triclinic LiCuMn3O12 (lithium copper manganese oxide) (space group P1) | PBE | largest atomic moment: 0.49 μB | magnetisation: 0.04 T | lead of parallel spins over the best other order: 0.0 meV per magnetic atom
orthorhombic BaMnCoP2 (barium manganese cobalt phosphide) (space group Cmme) | r2SCAN (remark: the magnetic order is undecided) | largest atomic moment: 3.32 μB | magnetisation: 0.24 T | size of the spin polarisation at Fermi level: 54 %